- isolated Cd⁰–Hf⁰ atom pair, lowest state found, impact parameter b = 0, vs. E_cm: scalar-relativistic CCSD(T) (remark: not checked against measurements) distance of closest approach (at 300 eV) 0.963 Å